{"formula": "TiCrIr₆", "sg": "No. 123", "xc": "r2SCAN", "volume per atom [Å³/atom]": 14.0}
{"formula": "AuGaSe₂", "sg": "No. 115", "case": "lattice parameters set to AgGaSe₂ values", "xc": "HISS", "computed electronic band gap [eV]": 0.43}
{"formula": "Sr₄As₂N", "sg": "No. 139", "xc": "r2SCAN", "remark": "doubtful", "phonon-limited basal-plane resistivity at room temperature [μΩ cm]": 46.60, "c-axis ρe-ph at room temperature [μΩ cm]": 96.96, "electron-phonon coupling strength λ": 0.238, "conduction-electron mean free path at room temperature [nm]": 7.497}
{"formula": "BaInZn₂Ge", "sg": "No. 44", "xc": "PBEsol", "computed electronic band gap [eV]": 0.00}
{"formula": "In₂Al₅P₃As₄", "sg": "No. 160", "xc": "SevenNet-0 (machine-learned potential)", "remark": "without LO-TO splitting", "highest optical phonon frequency at Γ [cm⁻¹]": 402}
{"formula": "Ca₄Au₄AsP₃", "sg": "No. 44", "xc": "HSE06", "volume per atom [Å³/atom]": 21.3}
{"formula": "Ga2Al3Sb5", "sg": "Imm2", "xc": "PET-OMAD-S (machine-learned potential)", "remark": "without LO-TO splitting", "highest optical phonon frequency at Γ [cm⁻¹]": 322}
{"formula": "Zn₅S₂SeTe₂", "sg": "No. 160", "case": "[11̄00] axis strained uniaxially by +1%", "xc": "MACE-MPA-0+D3(BJ) (machine-learned potential)", "strain energy [meV/atom]": 0.426, "axial stress under uniaxial loading (tensile positive) [GPa]": 0.582}
{"formula": "Zr₄PtAg", "sg": "No. 123", "xc": "rMS-RPBEl", "ΔHf [eV atom⁻¹]": -0.45}
{"formula": "MgLaPt₂P₂", "sg": "No. 164", "xc": "HSE06", "elastic stiffness coefficient c33 [GPa]": 128.9, "elastic stiffness coefficient c44 [GPa]": 22.25, "Poisson's ratio from the Hill-averaged bulk and shear moduli": 0.371, "aggregate compressional wave velocity VP [km s⁻¹]": 4.165, "transverse sound velocity vt of the polycrystalline aggregate [km s⁻¹]": 1.887, "elastic-constant Debye temperature TD [K]": 238.9}
{"formula": "CsKCa₂P₂", "sg": "No. 99", "xc": "SCAN", "remark": "doubtful: it includes the strain energy of another functional's geometry", "ΔHf [eV atom⁻¹]": -0.95}
{"formula": "Rb₂NbSeCl₅", "sg": "No. 107", "xc": "optB88-vdW", "wavenumber of the lowest-lying optical phonon at the Brillouin zone centre (negative if imaginary) [cm⁻¹]": 32.82}
{"formula": "CaScCo₂Pb₂", "sg": "No. 164", "xc": "HSE06", "mean density of states in a window of roughly ±0.2 eV centred on EF [states/eV per atom]": 0.525, "arithmetic mean of the Voigt and Reuss shear moduli [GPa]": 38.58, "Hill-averaged Young's modulus [GPa]": 97.47, "elastic stiffness coefficient c11 [GPa]": 157.4, "elastic stiffness coefficient c12 [GPa]": 52.16, "elastic stiffness coefficient c13 [GPa]": 34.70}
{"formula": "Sb2SO6", "sg": "C2/c", "xc": "MACE-MPA-0+D3(BJ) (machine-learned potential)", "arithmetic mean of the Voigt and Reuss shear moduli [GPa]": 19.92, "Hill-averaged Young's modulus [GPa]": 50.64, "Poisson's ratio from the Hill-averaged bulk and shear moduli": 0.272, "aggregate compressional wave velocity VP [km s⁻¹]": 3.587, "transverse sound velocity vt of the polycrystalline aggregate [km s⁻¹]": 2.009, "elastic-constant Debye temperature TD [K]": 276.9}
{"formula": "FeO4", "sg": "I-42m", "case": "at 6 GPa", "xc": "rVV10", "remark": "without LO-TO splitting", "highest optical phonon frequency at Γ [cm⁻¹]": 946}
{"formula": "CsRb₅Au₂Br₄", "sg": "No. 12", "case": "-1.5% biaxial strain in (001), no Poisson relaxation", "xc": "r2SCAN+D4", "computed electronic band gap [eV]": 3.52}